DFT results

formula; symmetry; system; method; remark; result
amorphous Si3N4 with 4.3 NH2 and 4.3 NH per nm², carrying the product of Mo(C6H6)2 → Mo(C6H6)* + C6H6; -; reaction Mo(C6H6)* + H2 → MoH(C6H6·H)*, 1.16 nm² cell; rev-vdW-DF2//r²SCAN+rVV10; "not checked against measurements; its edge-sharing tetrahedra may be unusually reactive; its electronic state is in doubt; one patch of a glass that a learned potential made; the precursor's own reaction is doubtful; the slab has a lower form"; energy of the adsorbed products relative to the separated reactants, with surface annealing 0.47 eV
a-InGaZnO (In:Ga:Zn = 2:2:1); -; O atom (bonded to 1 In, 1 Ga and 1 Zn at 1.82 to 2.20 Å), no defects, quench #1; HSE06 on r²SCAN geometries; "such values missed their lab check; a learned potential made the glass"; ¹⁷O C_Q -3.67 MHz
Re3As7; Im-3m; r2SCAN-optimized geometry; LAK; -; average Fermi velocity 1.97 ×10⁵ m/s
a-InGaZnO (In:Ga:Zn = 2:1:2); -; O atom (neighbours Zn at 2.00 Å (which has 4 O), In at 2.09 Å (6 O), In at 2.10 Å (5 O)), undefected host, quenched structure no. 1, broadening width 1 eV, energies corrected to reproduce the experimental peak in ZnO; LAK with a full core hole on r²SCAN geometries; "such values missed their lab check; a learned potential made the glass"; "oxygen K-edge photoabsorption onset (defined by σ reaching 0.25 Mb) 530.96 eV; O K-edge XAS centroid (528–548 eV) 538.22 eV; position of the 1st of 3 absorption peaks at the O K edge 533.3 eV; O K-edge photoabsorption peak location (no. 2 of 3) 537.2 eV; photon energy at the 3rd of 3 O K-edge absorption maxima 542.7 eV"
180° domain wall on (010) in polar orthorhombic (Pca21) ZrO2; -; Pbca-like wall (tetragonal pattern reversed, polar layers in register), -2% biaxial strain across the polar axis; r²SCAN+rVV10; not checked against measurements; "calculated energy gap (of a single domain, on the supercell's k-mesh) 4.38 eV; calculated energy gap (with the walls, on the supercell's k-mesh) 4.35 eV; valence-band edge shift with respect to the single domain -0.01 eV; conduction band edge relative to a single domain's -0.04 eV"
an adlayer of N(CH3)3 on Al-terminated NiAl(100); -; 1.0 nm² cell; optB88-vdW//rev-vdW-DF2; not checked against measurements; "average E_ads at 1.0 adsorbates/nm², negative for exothermic adsorption -1.25 eV; average E_ads at 2.0 adsorbates/nm², negative for exothermic adsorption -1.12 eV; average E_ads at 3.0 adsorbates/nm², negative for exothermic adsorption -1.01 eV"
Li2La2Ge3; Cmcm; at the r2SCAN equilibrium geometry, lattice constants ordered a < c < b; LAK; -; average Fermi velocity 4.39 ×10⁵ m/s
gaseous SnCl(OMe); -; name: chloro(methoxo)tin; r²SCAN-D4//ωB97X-D3(BJ); not checked against measurements; "VIE 9.65 eV; adiabatic ionization energy 9.18 eV; vertical electron affinity EA_v 0.86 eV; electron affinity E(optimized neutral) − E(optimized anion) 1.15 eV; first VDE of the corresponding monoanion 1.43 eV"